Within r2SCAN meta-GGA, Ba2AgPd3Zn4 (C222, orthorhombic) is found to have an average DOS within approximately ±0.2 eV of the Fermi level of 0.472 states/eV per atom.
Within r2SCAN meta-GGA, WCo2 (Fd-3m, cubic) (AFM, alternating (001) planes) is found to have an average DOS within approximately ±0.2 eV of the Fermi level of 1.095 states/eV per atom and a largest atomic spin magnetic moment of 1.058 μB.
Within optPBE-vdW, Ir3PdNi4 (Pmm2, orthorhombic) is found to have an average DOS within approximately ±0.2 eV of the Fermi level of 1.484 states/eV per atom.
Within r2SCAN meta-GGA, Hf3Ga5 (Pmmm, orthorhombic) is found to have an average DOS within approximately ±0.2 eV of the Fermi level of 0.435 states/eV per atom.
Zr2WC2 (P4/mbm, tetragonal) was studied in DFT (PBEsol), where its average DOS within approximately ±0.2 eV of the Fermi level equals 0.242 states/eV per atom.
Within LDA (VWN), Au (P6/mmm, hexagonal) is found to have an average DOS within approximately ±0.2 eV of the Fermi level of 0.272 states/eV per atom and a mean Fermi velocity ⟨v_F⟩ of 14.34 10⁵ m/s.
Within r2SCAN meta-GGA, Mg2Zr2AgPdIn2 (P-4m2) is found to have an average DOS within approximately ±0.2 eV of the Fermi level of 0.379 states/eV per atom.
Within HSE06+D3(BJ), Zr3S5Te (P3m1, trigonal) is found to have an average DOS within approximately ±0.2 eV of the Fermi level of 0.147 states/eV per atom.
B19 TiPt (Pmma, orthorhombic) (uniaxial strain ∥ [010]: +4.5%) was studied in DFT (PBEsol), where its average DOS within approximately ±0.2 eV of the Fermi level equals 1.219 states/eV per atom, its mean Fermi velocity ⟨v_F⟩ equals 2.700 10⁵ m/s, its strain energy E_s equals 26.85 meV atom⁻¹ and its σ (uniaxial, tension positive) equals 11.20 GPa.
Zr2InN (P63/mmc) (-0.5% uniaxial strain along [0001]) was studied in MGGAC, where its average DOS within approximately ±0.2 eV of the Fermi level equals 0.401 states/eV per atom.
Nb2Mo2CN3 (P3m1) (-2.4% uniaxial strain along [0001]) was studied in BLYP, where its average DOS within approximately ±0.2 eV of the Fermi level equals 0.457 states/eV per atom.
CrMoAs2 (Pmc21, orthorhombic) (8 GPa) was studied in DFT (PBEsol), where its average DOS within approximately ±0.2 eV of the Fermi level equals 0.783 states/eV per atom.
Within r2SCAN meta-GGA, Zr2Au4Mg3 (P-3m1, trigonal) is found to have an average DOS within approximately ±0.2 eV of the Fermi level of 0.455 states/eV per atom.
MoWGe4 (Cmmm, orthorhombic) (12 GPa) was studied in WC, where its average DOS within approximately ±0.2 eV of the Fermi level equals 0.217 states/eV per atom.
Within DFT-LDA, ZrSeTe (C2/m, monoclinic) (uniaxial strain ∥ [010]: +1.6%) is found to have an average DOS within approximately ±0.2 eV of the Fermi level of 0.139 states/eV per atom.
Within rMGGAC, MgAg2Zn (P4/mmm, tetragonal) is found to have an average DOS within approximately ±0.2 eV of the Fermi level of 0.256 states/eV per atom.
In2NiAu3Sn3 (P3m1, trigonal) was studied in DFT (PBEsol), where its average DOS within approximately ±0.2 eV of the Fermi level equals 0.451 states/eV per atom.
Within r2SCAN meta-GGA, Fe5CoRh2 (I4/mmm, tetragonal) (-2.25% (001) biaxial strain) is found to have an average DOS within approximately ±0.2 eV of the Fermi level of 0.288 states/eV per atom, a spin polarization near E_F of -12.93 %, a largest atomic spin magnetic moment of 3.181 μB, a strain energy E_s of 11.87 meV atom⁻¹ and an average in-plane stress (tensile positive) of -6.672 GPa.
Within SCAN+rVV10, RhCo2Pt2 (C2/m, monoclinic) is found to have an average DOS within approximately ±0.2 eV of the Fermi level of 0.841 states/eV per atom, a spin polarization near E_F of -24.97 % and a largest atomic spin magnetic moment of 2.155 μB.
AuCu2Li (I-4m2, tetragonal) (same cell size and shape as AuCu2Mg) was studied in BEEF-vdW, where its average DOS within approximately ±0.2 eV of the Fermi level equals 0.308 states/eV per atom and its mean Fermi velocity ⟨v_F⟩ equals 9.140 10⁵ m/s.
NbMnAl (P63/mmc, hexagonal) was studied in r2SCAN meta-GGA, where its average DOS within approximately ±0.2 eV of the Fermi level equals 0.550 states/eV per atom, its spin polarization near E_F equals 2.94 % and its largest atomic spin magnetic moment equals 3.458 μB.
HfPo (Fm-3m) was studied in PBEsol+SOC, where its average DOS within approximately ±0.2 eV of the Fermi level equals 1.056 states/eV per atom and its relative energy E_rel vs. the NiAs-type polymorph equals 468.9 meV atom⁻¹.
Rb3NiH6 (Fm-3m, cubic) was studied in HSE06 hybrid DFT, where its average DOS within approximately ±0.2 eV of the Fermi level equals 0.252 states/eV per atom, its isotropic shear modulus μ (Hill approximation) equals 4.43 GPa, its E_VRH equals 12.28 GPa, its C11 equals 20.07 GPa, its C12 equals 16.92 GPa and its C44 equals 8.56 GPa.
Within r2SCAN+rVV10, Co3Pd2Pt3 (P3m1, trigonal) is found to have an average DOS within approximately ±0.2 eV of the Fermi level of 0.892 states/eV per atom, a spin polarization near E_F of -61.27 %, a largest atomic spin magnetic moment of 2.204 μB and a μ_orb of the most magnetic element of 0.092 μB.